Computed values

## α-cristobalite SiO₂(101) surface with a coverage of 4.9 F/nm², etch step (*O)3SiF + COF2(g) → (*O)2SiF2 + *OCOF (COF2 breaking the Si-O back bond), 1.63 nm² cell
r²SCAN+rVV10 results
remark: charges from the smooth valence density
total Bader charge Q of the gas-derived atoms in the TS structure: -0.25 e
net charge of the gas-derived atoms from Bader analysis of the adsorbed product state: -0.26 e

## bare GaN (112̄0) surface, reaction N2H4(g) → N2H3* + H* (dissociative adsorption; N2H3 goes to the Ga atom and H to the N atom) at two bonded surface atoms (bare Ga and bare N), 1.14 nm² cell
r²SCAN+rVV10 results
remark: charges from the smooth valence density
total Bader charge of the atoms that came from the gas (at the transition state): 0.00 e
total Bader charge of the atoms that came from the gas (with the products adsorbed): -0.04 e

## 4H-SiC(0001), with one OH on each top Si atom, etch step (*C)3Si(OH) + HBr(g) → (*C)2SiBr(OH) + *CH (HBr breaking the Si-C back bond), 0.98 nm² cell
r²SCAN+rVV10 results
remark: on the hexagonally stacked one of this polytype's two terraces; charges from the smooth valence density
net charge of the gas-derived atoms from Bader analysis of the adsorbed product state: -0.77 e

## F/H-terminated AlN(101̄0) (one F per surface Al, one H per surface N), etch step *NH + HF(g) → F (on 1 Al) + *NH-H (HF splitting its H-F bond), 0.93 nm² cell
r²SCAN+rVV10 results
remark: charges from the smooth valence density
total Bader charge Q of the gas-derived atoms in the TS structure: -0.21 e

## β-Si₃N₄(0001) surface with 6.0 OH groups and 6.0 NH groups per nm², etch step (*N)2(*NH)SiF + HF(g) → (*N)2SiF2···*NH2 (HF adding across the Si-N back bond (to *NH), with a neighbouring group of the surface as the proton's relay), 1.50 nm² cell
r²SCAN+rVV10 results
remark: the surface is metastable, as it has a lower form; charges from the smooth valence density
net charge of the gas-derived atoms from Bader analysis of the adsorbed product state: -0.18 e

## bare InP (110) surface, reaction AsH3(g) → AsH2* + H* (dissociative adsorption; AsH2 goes to the In atom and H to the P atom) at two top atoms that surface each other across a trough (bare In and bare P), 1.47 nm² cell
r²SCAN+rVV10 results
remark: charges from the smooth valence density
total Bader charge of the atoms that came from the gas (at the transition state): -0.08 e
total Bader charge of the atoms that came from the gas (with the products adsorbed): -0.70 e

## amorphous-phase InGaZnO₄ with a clean, unfunctionalized surface, etch step Cl2(g) → Cl (on 1 O) + Cl (on 1 Zn) (Cl2 breaking its Cl-Cl bond), 1.16 nm² cell
r²SCAN+rVV10 results
remark: one patch of a glass that a learned potential made; charges from the smooth valence density
net charge of the gas-derived atoms from Bader analysis of the adsorbed product state: -0.36 e